When uzonite (As4S5) is calculated with r2SCAN+rVV10, the electron m* (∥ b) is 0.32 m_e, the electron m* at 7° relative to the c axis is 0.95 m_e and the effective mass of conduction electrons along a direction inclined 7° to the reciprocal lattice vector a* is 2.9 m_e.
We ran r2SCAN+rVV10 on C13H13OP [Pc] and found that its C 2p orbital occupancy per atom is 2.9, its C 2p-band center vs. VBM (occupied states) is -4.15 eV, its H 1s orbital occupancy per atom is 0.7, its H 1s-band center vs. VBM (occupied states) is -5.17 eV, its P 3p orbital occupancy per atom is 2.0 and its P 3p-band center vs. VBM (occupied states) is -4.93 eV.
When Bi4MgS7 [Cm] is calculated with r2SCAN+rVV10, the conduction-band effective mass is 0.28 m_e.
We ran r²SCAN on NiRhPdPt [I-4m2] and found that its ωp is 5.08 eV, its square root of the mean-square Fermi velocity is 3.85 ×10⁵ m/s, its ρλ is 8.57 ×10⁻¹⁶ Ω m², its ħω_p,min is 4.16 eV, its maximum plasma frequency is 5.49 eV and its resistivity scaling figure of merit ρλ for the best axis is 7.54 ×10⁻¹⁶ Ω m².
We ran r²SCAN on PaPu2ZrN4 [P2/m] and found that its magnetic moment is 0.0 μB/atom.
When Bi2Nb3Se6 [P63/mcm] is calculated with r2SCAN+rVV10, the Re εr at 633 nm wavelength is 9.0 and the imaginary part of the dielectric function at 633 nm is 11.
We ran r²SCAN on U2RhSi3 [P6/mmm] and found that its Si 3p orbital occupancy per atom is 2.7 and its centre of gravity of the occupied Si 3p states with respect to the Fermi energy is -3.57 eV.
When Cs2PaNp3O12 [P-1] is calculated with r2SCAN+U, the mean atoms-in-molecules (AIM) charge on Cs is 0.93 e, the mean atoms-in-molecules (AIM) charge on Pa is 2.99 e, the mean atoms-in-molecules (AIM) charge on Np is 2.83 e and the mean atoms-in-molecules (AIM) charge on O is -1.11 e.
When BeIn2Cl4 [I-42m] is calculated with r2SCAN+rVV10 shifted to the HSE06 gap, the long-wavelength refractive index is 3.19, the high-frequency dielectric constant is 10.2, the zero-frequency electronic birefringence Δn(0) is 2.435, the optical birefringence at 589 nm is 0.333, the energy at which direct absorption first reaches 1 per micrometre is 0.58 eV and the calculated excess of the optical onset over the energy gap is 0.00 eV.
When Tl3Ca2HgF9 [P-3m1] is calculated with r2SCAN + spin-orbit coupling, the valence-band spin-splitting energy is 0.00 meV, the valence-band spin-splitting constant is 0.00 eV Å, the spin-orbit-induced spin splitting in the conduction band is 0.00 meV and the CB spin-splitting coefficient α is 0.00 eV Å.
When Mg5Au6Ge [Cmmm] is calculated with r²SCAN, the lightness (L*) is 91, the CIELAB red-green coordinate a* is 1, the CIELAB b* (+ yellow, − blue) is 0.00 and the metric chroma C*ab is 1.
We ran r²SCAN on Cu4Au3Al4 [I4/mmm] and found that its Cu 3d orbital occupancy per atom is 9.7, its centre of gravity of the occupied Cu 3d states with respect to the Fermi energy is -3.62 eV, its Au 5d orbital occupancy per atom is 9.6, its centre of gravity of the occupied Au 5d states with respect to the Fermi energy is -5.99 eV, its Al 3p orbital occupancy per atom is 2.5 and its centre of gravity of the occupied Al 3p states with respect to the Fermi energy is -4.66 eV.